Simulation summary

formula, symmetry, case, experiment, theory, remark, result
WMo3Se8, "P-6m2, #187", "neutral V_Se defect (site 3 of 4), 36 atoms per supercell, pure elements as reference", -, PBE+D3(BJ), -, formation energy 3.09 eV
MnP-type PdSn, -, "(010) facet, 8.0 Å thick layer", -, PET-MAD-S 1.6 (machine-learned potential), -, surface energy per unit area 1.11 J/m²
TaNbAl6, "C2/m, #12", "Zn_Al defect (next to 8 Al, 1 Nb and 3 Ta), substituted fraction x = 1/18", -, PBEsol, -, electronic DOS in a window of about ±0.4 eV centered on the Fermi energy 0.211 states/eV per atom
In2Si2O7, C2/m, "(110) surface, 5.2 Å film", -, PBE, -, surface energy per unit area 0.81 J/m²
Cd3Se2S, Cmc21, -, -, r²SCAN, -, mean atomic volume 27.7 Å³ per atom
SnBiSbTe4, -, freestanding sheet, -, PW91, -, electron affinity χ 4.16 eV
NbMoS4, -, "As_S defect (next to 2 Mo and 1 Nb) in a sheet, dopant: As, 6.25%", -, PBEsol, -, thickness d from the bottommost to the topmost atom 3.392 angstrom; average distance from the impurity site to the 3 nearest atoms 2.614 angstrom; ΔA_atom/A_atom -0.282 %
Zn4S2SeTe, "Cm, #8", "(010) facet, 4.0 Å thick layer", -, HSE06@PBE, -, ionization potential (IP) 6.54 eV
B1 calcium selenide, -, "(001) facet, 14.7 Å thick layer", "bulk CaSe (NaCl type, Fm-3m): smallest direct gap = 4.9 eV (single crystal, 2 K, direct gap at X point)", HSE06@PBE, -, "calculated direct gap E_g,dir 3.317 eV"
NbWSe2Te2, "P3m1, #156", "As_Se defect (next to 3 Nb), dopant: As, 25%", -, rev-vdW-DF2, doubtful, average distance from the impurity site to the 3 nearest atoms 2.575 angstrom
Si2GeSn, "R3m, #160", "(11-20) facet, H-passivated thin film, t = 8.2 Å", -, revPBE, -, ionization potential (IP) 4.52 eV
Sn2PtS4Se2, -, "Sb_Se defect in a sheet, substituted fraction x = 1/6", -, PBE, -, a-axis lattice constant 3.729 angstrom; b lattice parameter 19.32 angstrom; thickness d from the bottommost to the topmost atom 3.228 angstrom; average distance from the impurity site to the 3 nearest atoms 2.757 angstrom; ΔA_atom/A_atom 0.472 %